With DFT-r2SCAN, we obtain for NiPt3 (P4/mmm) (remark: metallic, and in good metals electrons carry most of the heat) an electronic thermal conductivity by Wiedemann Franz at 300 K (PBEsol) of 95 W/(m K), a bulk over shear modulus of 2.68, a longitudinal sound speed of 4.50 km/s, a transverse sound speed of 2.25 km/s, a mean sound speed of 2.52 km/s, a Debye temperature of 310 K and a minimum lattice thermal conductivity of 0.85 W/(m K).
Calculations on YGa (Cmcm) with DFT-r2SCAN (remark: metallic, and in good metals electrons carry most of the heat) yield an electronic thermal conductivity by Wiedemann Franz at 300 K (PBEsol) of 15 W/(m K), a bulk over shear modulus of 1.46, a longitudinal sound speed of 5.00 km/s, a transverse sound speed of 2.99 km/s, a mean sound speed of 3.31 km/s, a Debye temperature of 342 K and a minimum lattice thermal conductivity of 0.74 W/(m K).
With DFT-r2SCAN, we obtain for Ca3Si5 (P-62m) (remark: metallic, and in good metals electrons carry most of the heat) an electronic thermal conductivity by Wiedemann Franz at 300 K of 10 W/(m K), a bulk over shear modulus of 1.28, a longitudinal sound speed of 6.72 km/s, a transverse sound speed of 4.15 km/s, a mean sound speed of 4.58 km/s, a Debye temperature of 484 K and a minimum lattice thermal conductivity of 1.1 W/(m K).
Calculations on Rh3Zn2Sn (P-3m1) with DFT-r2SCAN (remark: metallic, and in good metals electrons carry most of the heat) yield an electronic thermal conductivity by Wiedemann Franz at 300 K of 160 W/(m K), a bulk over shear modulus of 2.34, a longitudinal sound speed of 5.29 km/s, a transverse sound speed of 2.76 km/s, a mean sound speed of 3.09 km/s, a Debye temperature of 378 K and a minimum lattice thermal conductivity of 1.0 W/(m K).